Within DFT (r2SCAN), AlAgZr₆ (I4/mmm) is found to have a plasma frequency of 3.78 eV, a root-mean-square Fermi velocity of 3.19 ×10⁵ m/s, a figure of merit ρ_0λ of 12.4 ×10⁻¹⁶ Ω m², a plasma frequency along the direction where it is lowest of 2.71 eV, a highest plasma frequency ω_p in any direction of 4.21 eV and a ρλ product along the best axis of 9.82 ×10⁻¹⁶ Ω m².
Within r2SCAN+U, CoNi₃F₈ (C222) is found to have a magnetization M of 0.42 μB per atom.
Within DFT (r2SCAN), Zr4MnNi (I422) is found to have a Mn–Ni nearest-neighbor distance of 2.64 Å and a Zr–Ni nearest-neighbor distance of 2.80 Å.
Within DFT (r2SCAN), Ga₂Pt₂Hf (Pmmn) is found to have a calculated band-gap energy of 0.00 eV.
Within r2SCAN+rVV10, C₄H₈BF₄N₅ (P-1) is found to have a hole band mass in a direction inclined at 2° to [100] of 1.7 m0 and a hole effective mass at 7° from the b axis of 14 m0.
AlPt₂Zr₂ (P4/mbm) was studied in DFT (r2SCAN), where its average volume per atom equals 18.8 Å³/atom.
LiPrW2O8 (P-1) was studied in DFT (r2SCAN), where its ΔE(VB1–VB2) equals 0.02 eV.
Within DFT (r2SCAN), the 99Ru Mössbauer spectrum of Y3RuCu (Pmmn) is found to have an isomeric shift of ruthenium referred to Ru metal of 0.19 mm/s, a nuclear quadrupole coupling constant of ruthenium of 0.48 mm/s, a principal EFG component V_zz at the Ru site of 6.18 ×10²¹ V/m² and a Ru-site field-gradient asymmetry parameter of 0.15.
Within hybrid DFT (HSE06), VFeMg₁₄O₁₆ (P4/mmm) is found to have a calculated band-gap energy of 3.06 eV.
C12H11N5O2S (P-1) was studied in r2SCAN+rVV10, where its E_above_hull equals 298 meV atom⁻¹, its cohesive energy equals 4.92 eV/atom and its calculated density equals 1.53 g/cm³.
Measurements on AgI (B4, P63mc) find a bulk modulus of 24 GPa (295 K). Measurements on AgI (iodyrite, hexagonal, P63mc) find a density of 5.69 g/cm³ (specific gravity). Measurements on AgI (wurtzite, P63mc) find a shear modulus of 4.39 GPa (298 K, Hill average of measured single-crystal constants, ultrasonic pulse). Measurements on AgI (β, P63mc) find a Young's modulus of 12 GPa and a Poisson's ratio of 0.4. tetragonal AgI (P4/nmm) was studied in r2SCAN+rVV10, where its shear modulus μ equals 6.4 GPa, its Young modulus equals 17.2 GPa, its Poisson's ratio equals 0.34, its calculated density equals 6.27 g/cm³, its bulk modulus of elasticity equals 17.1 GPa and its A_U equals 1.4.
ordered CaHf₀.₅Zr₀.₅P₂ (P2/m) was studied in DFT (r2SCAN), where its average volume per atom equals 21.1 Å³/atom.
Within DFT (r2SCAN), Mg5RuZn6 (Cmmm) is found to have an average volume per atom of 16.2 Å³/atom.
Within r2SCAN+rVV10, In₂PoS₂ (I4₁md) is found to have a ΔE(VB1–VB2) of 0.00 eV.
Within r2SCAN+rVV10, C₁₂H₁₂Cu₂O₄S₄ (P2₁/c) is found to have a H–C nearest-neighbor distance of 1.09 Å, a C–O nearest-neighbor distance of 1.25 Å, a NN C–C separation of 1.40 Å, a C–S nearest-neighbor distance of 1.79 Å and a Cu–O nearest-neighbor distance of 1.99 Å.
Within DFT (r2SCAN), RhNi (C2) is found to have a formation enthalpy of 0.03 eV/atom.
Within r2SCAN+rVV10, C₂₂H₂₄CuN₄O₄ (P-1) is found to have a calculated band-gap energy of 1.86 eV.
Mg₃Ca (Cmcm) was studied in DFT (r2SCAN), where its calcium 3d density of states at the Fermi energy per eV per calcium atom equals 0.81.
NpNa₂Br₆ (P4₂/mnm) was studied in r2SCAN+rVV10, where its formation enthalpy equals -1.69 eV/atom.
Mo₂VBaO₈ (P-3m1) was studied in r2SCAN+U, where its conduction-band effective mass equals 2.40 m0.
Al₉Fe₂Sr (P6/mmm) was studied in DFT (r2SCAN), where its average volume per atom equals 17.7 Å³/atom.
Pt₈Ni₄Y (I4/mmm) was studied in DFT (r2SCAN), where its yttrium 4d density of states at the Fermi energy per eV per yttrium atom equals 0.26, its nickel 3d density of states at the Fermi energy per eV per nickel atom equals 1.19 and its platinum 5d density of states at the Fermi energy per eV per platinum atom equals 0.70.
Within DFT (r2SCAN), RhCo₂CaSi₂ (Imma) is found to have an ε_1 at 633 nm of -0.79 and an Im(ε) at 633 nm of 18.
Within DFT (r2SCAN), PtPdSi (Pnma) is found to have a lightness (L*) of 78, a CIELAB a* of 1, a CIELAB b* of 7 and a chroma (C*_ab) of 7.